DFT results

Crystal	Symmetry	System	Theory	Remark	Result
δ1-MoN	-	point defect W<sub>Mo</sub>, x_W = 12.5%	DFT (LDA)	-	near-Fermi-level density of states (DOS, window half-width ≈ 0.4 eV) 0.558 states/eV per atom
Pb6Zr3Ti3O17Cl	Cm	-	DFT-PBEsol	doubtful	maximum site-projected spin moment 0.058 μ_B
15R-ZnS(11-20) slab	-	3.8 Å thick	PBE+U	doubtful: it includes the strain energy of another functional's geometry	surface energy 0.34 J/m2
Ta<sub>8</sub>Co<sub>3</sub>Ni	P422	-	EAM (force field)	-	speed of sound (shear waves, polycrystal) 1.824 km/s; Debye temperature from elastic constants 244.4 K